We ran r2SCAN+rVV10 on Cs2 Mg1 Se2 (Ibam) and found that its hole mass along the b-axis is 1.2 m₀, its hole eff. mass (c direction) is 1.3 m₀ and its m_h* along a is 2.8 m₀.